r²SCAN+D3(BJ)-ATM run on Ga4PAs3 (P3m1), neutral As vacancy (site 2 of 6), 48-atom cell, from the pure elements (remark: doubtful: it includes the strain energy of another functional's geometry) finished: E_form = 3.88 eV
r²SCAN+D3(BJ) run on Al2GaN3(100) surface (C2/m, #12), 6.2 Å thick layer finished: VBM depth below vacuum = 4.79 eV
rVV10 run on AgSe2O5 (P-1), neutral O vacancy (site 5 of 5), 32-atom cell finished: calculated largest gap near EF = 1.484 eV, calculated E_gap (HOMO-LUMO) = 0.000 eV
DFT-r2SCAN run on ordered Si0.5Ge0.5(0001) surface (P-6m2, #187), H-terminated 19.3 Å slab finished: VBM depth below vacuum = 4.41 eV
DFT (LDA) run on CsYIn2Br6 (R3), Cl substituting for Br (site 1 of 2), 1 in 18 (remark: doubtful: it includes the strain energy of another functional's geometry) finished: energy of substitution = -0.28 eV
PET-MAD-S 1.6 (machine-learned potential) run on AlPd3 (P4/mbm, #127), neutral vacant Pd site (13-fold site), Pd-rich environment, 32 atoms per supercell finished: E_form = 1.60 eV
vdW-DF-cx run on AgPt3La2Si4 (P-4m2, #115), substitutional Ge on the Si site (site 1 of 3), with 12.5% germanium finished: DOS within ~0.4 eV of EF = 0.438 states/eV per atom
DFT-r2SCAN run on Mg2PdZn5 (I4/mmm), Mn substituting for Mg, 1 in 8 finished: average bond length at the dopant site (12 nearest neighbors) = 2.728 angstrom, relative change in volume per atom = -0.945 %
PBEsol+DMFT run on CuLi5O4(100) surface (C2/m, #12), 4.5 Å thick layer finished: maximum long-time d-shell magnetic moment in the paramagnetic phase = 0.023 μ_B, maximum instantaneous local moment of a d shell = 0.787 μ_B
LAK run on Cr4TaTi (F-43m, #216) finished: DOS within ~0.4 eV of EF = 0.594 states/eV per atom
r²SCAN-L run on InPd2La2 (P4/mbm, #127), substitutional Ag on the Pd site, site fraction 1/12 finished: DOS within ~0.4 eV of EF = 0.685 states/eV per atom
DFT-r2SCAN run on AgSbTe2 (Fd-3m), (110) surface, 9.0 Å film finished: E_vac − EF = 4.41 eV
DFT-HSE06 run on Ta2CN(110) surface (Cmc2_1, #36), 4.1 Å thick layer (remark: doubtful: it includes the strain energy of another functional's geometry) finished: surface energy per unit area = 2.84 J m-2
DFT-r2SCAN run on Pd2ZrMg (Cmcm, #63) finished: volume per atom = 17.9 Å³/atom
MACE-MPA-0 (machine-learned potential) run on Rh2FeTi3 (P4/mmm, #123) finished: bulk elastic modulus = 170 GPa
SCAN+rVV10 run on MnMgSe2 (P-4m2, #115) finished: volume per atom = 25.5 Å³/atom
DFT-r2SCAN run on Ti3C2Si (P63/mmc), Ga substituting for Si, 1 in 8 finished: cell length a = 3.070 angstrom, cell parameter along the c axis = 17.73 angstrom, average bond length at the dopant site (6 nearest neighbors) = 2.738 angstrom, relative change in volume per atom = 0.479 %
r²SCAN+D3(BJ) run on ordered In0.375Ga0.625Se0.75S0.25 (P3m1, #156), neutral vacant In site (site 1 of 3), 48-atom host supercell finished: mean radial shift ⟨Δr⟩ of the defect's first neighbours (negative if inward) = -0.453 angstrom, greatest distance moved by any host atom = 1.738 angstrom
DFT-PBEsol run on PbTe2(100) surface (Pnnm, #58), 9.2 Å thick layer finished: E_vac − EF = 4.30 eV
DFT-r2SCAN run on Sr2InGaO5 (Ima2) (remark: doubtful) finished: hole effective mass (harmonic mean over directions) = 0.717 m_0
PET-MAD-S 1.6 (machine-learned potential) run on Ge6TeSe3S2 (P1, #1) (remark: doubtful: it relaxed to a cell whose proportions differ from the given one's by over 8%) finished: E_form = -0.14 eV atom⁻¹
DFT-r2SCAN run on Ti3Pt (Pm-3n) finished: DOS within ~0.4 eV of EF = 1.162 states/eV per atom, Voigt–Reuss–Hill shear modulus = 57.86 GPa, Young's modulus E in the Hill approximation = 155.8 GPa, stiffness matrix element C11 = 261.6 GPa, stiffness matrix element C12 = 122.9 GPa, stiffness matrix element C44 = 51.26 GPa
v2-sregTM run on Ti5Se4 (I4/m, #87), substitutional Pt on the Ti site (12-fold site), site fraction 1/15 finished: DOS within ~0.4 eV of EF = 0.765 states/eV per atom
HSE06@PBE run on Sn3S4Se2 (C2/m, #12), free-standing 2D crystal, 2-layer finished: calculated Eg (direct) = 1.638 eV
HSE06+D3(BJ) run on ordered In0.5Ga0.5Se0.5Te0.5 (R3m, #160), neutral vacant In site (next to 1 Ga and 3 Te), 32-atom host supercell (remark: doubtful) finished: net magnetic moment of the simulation cell (spin only) = 0.000 μ_B, highest spin moment of any atom = 0.000 μ_B
HSEsol run on SnVS4(110) surface (Imma, #74), 4.9 Å thick layer finished: highest spin moment of any atom = 0.956 μ_B
DFT-PBEsol run on T′-La438, substitutional Ge on the Ni site (site 1 of 2), site fraction 1/6 finished: DOS within ~0.4 eV of EF = 0.213 states/eV per atom, electron spin polarization in an energy window around EF = -20.60 %, net magnetic moment of the simulation cell (spin only) = 0.975 μ_B, highest spin moment of any atom = 0.670 μ_B
BEEF-vdW run on ZnHg5S6 (P3m1, #156), neutral vacant S site (site 2 of 6), 36-atom cell, μi = μi(pure element) (remark: doubtful: it includes the strain energy of another functional's geometry) finished: E_form = 0.58 eV
MS-PBEl run on InTi3 (Pm-3n, #223) finished: DOS within ~0.4 eV of EF = 1.358 states/eV per atom
DFT (LDA) run on Pt2Mo (Cmcm, #63), substitutional W on the Mo site, site fraction 1/12 (remark: doubtful: it includes the strain energy of another functional's geometry) finished: energy of substitution = 0.04 eV
DFT-r2SCAN run on TiSiO4 (Pmmm) finished: E_form = -3.03 eV atom⁻¹
DFT-r2SCAN run on GaCuHf4(101) surface (P4/mcc, #124), 4.0 Å thick layer finished: nearest-neighbor distance averaged over all atoms = 2.688 angstrom, z_max − z_min of the slab's atomic positions = 2.527 angstrom, shortest interatomic contact = 2.520 angstrom